Simulation summary

[PET-OMAD-S (machine-learned potential)] HfTiAsSb in P3m1, P3m1 order with 38% unlike pairs: Voigt–Reuss–Hill shear modulus = 53.85 GPa, Young's modulus E in the Hill approximation = 139.2 GPa, maximum zone-centre phonon frequency ω_max of the modelled cell = 291.6 cm^-1, energy difference ΔE with respect to the P63mc ordered configuration = -116.9 meV/atom, Poisson's ratio (Voigt–Reuss–Hill average) = 0.292, v_L (polycrystal) = 4.563 km/s
[TPSS] BaRhO3 in P63/mmc: D(E) averaged from about 0.2 eV below to about 0.2 eV above E_F = 0.563 states/eV per atom
[r2SCAN] antiperovskite Ba3SnO in Pm-3m (remark: without LO-TO splitting): highest-frequency Γ mode without LO–TO splitting = 170 cm^-1
[r2SCAN+D3(BJ)] CH4N2O in P21212, at 1 GPa: directionally averaged hole effective mass (harmonic mean) = 3.703 m_0
[r2SCAN] MoReSe4, isolated sheet: workfunction = 4.42 eV
[r2SCAN] Hf3TiC2Se2 in P-3m1: average volume per atom = 15.2 Å³/atom
[PBEsol] orthorhombic Al8SiCN4S2 in Amm2, #38, -4.5% uniaxial strain along [100], other dimensions held: D(E) averaged from about 0.4 eV below to about 0.4 eV above E_F = 0.140 states/eV per atom, ΔE vs. the undeformed cell = 19.27 meV/atom, stress along the uniaxial loading direction (positive for tension) = -9.300 GPa
[HSE06] rhombohedral MgCd2Sn2S5 in R-3m, #166, on the lattice of MgCd2Sn2Se5: calculated VBM–CBM gap = 1.13 eV
[r2SCAN] tetragonal Fe5Ga2Si in I4/mmm, #139, -0.75% biaxial strain in the (001) plane: magnetization M = 1.17 μB per atom
[r2SCAN+rVV10] rhombohedral Y3As2 in R-3m, #166: D(E) averaged from about 0.2 eV below to about 0.2 eV above E_F = 0.759 states/eV per atom
[r2SCAN] KSeO4 in P-1, +2.25% uniaxial strain along [100], other dimensions held: ΔE vs. the undeformed cell = 0.273 meV/atom, stress along the uniaxial loading direction (positive for tension) = 0.595 GPa
[r2SCAN-L] tetragonal PbGeP2 in I-42d, #122: average volume per atom = 23.9 Å³/atom
[LDA] AsIn2AlO6 in R3: m_e* = 1.60 m_0
[r2SCAN] monoclinic Ta2Ru3CrN6 in C2/m, #12: mean distance between the ruthenium site and the 6 closest atoms = 2.193 Å
[r2SCAN+rVV10] monoclinic Ge4H8N2S2 in C2/c, #15: average volume per atom = 14.2 Å³/atom
[r2SCAN] tetragonal NaLuRhSb in P4_222, #93: ΔH_f = -0.47 eV atom⁻¹
[PBEsol] Cd2Ga2Sn3 in P-1: mass density = 7.208 g/cm^3, mean NN distance = 2.903 Å, unit-cell edge length a = 4.058 Å, lattice constant b = 6.923 Å, lattice parameter c = 7.005 Å, mean distance between the cadmium site and the 9 closest atoms = 3.075 Å
[PBEsol] monoclinic ordered Ge6.5Si0.5C in Cm, #8, -3% uniaxial strain along [001], other dimensions held: ΔE vs. the undeformed cell = 8.927 meV/atom, stress along the uniaxial loading direction (positive for tension) = -5.048 GPa
[PBEsol] Eu2Zn7Al in P-4m2, +2% uniaxial strain along [110]: unit-cell edge length a = 4.217 Å, lattice parameter c = 10.50 Å, mass density = 7.015 g/cm^3, mean NN distance = 2.630 Å, smallest first-neighbour distance of aluminum = 2.549 Å, longest center-to-vertex distance in the Al coordination polyhedron = 2.549 Å
[HSE06] rhombohedral Ba3Te2O9 in R-3m, #166: ΔH_f = -1.98 eV atom⁻¹
[SevenNet-l3i5 (machine-learned potential)] Al2B3N4As in Imm2 (remark: doubtful: it includes the strain energy of another functional's geometry): ΔH_f = -0.64 eV atom⁻¹
[MACE-MPA-0 (machine-learned potential)] tetragonal Ti2Co4ZnAl in P4/mmm, #123: B_0 = 178 GPa
[LDA] In2ZrC in P63/mmc: D(E) averaged from about 0.2 eV below to about 0.2 eV above E_F = 0.787 states/eV per atom
[r2SCAN] TiMo2SiN2 in P4mm: average volume per atom = 12.1 Å³/atom